Computed values

With DFT-r2SCAN, we obtain for Sc5ZrIn6 [Immm] an elastic constant (C11) of 129 GPa, an elastic constant (C12) of 58.2 GPa, an elastic constant (C13) of 37.4 GPa, an elastic constant (C22) of 118 GPa, an elastic constant (C23) of 58.3 GPa and an elastic constant (C33) of 130 GPa.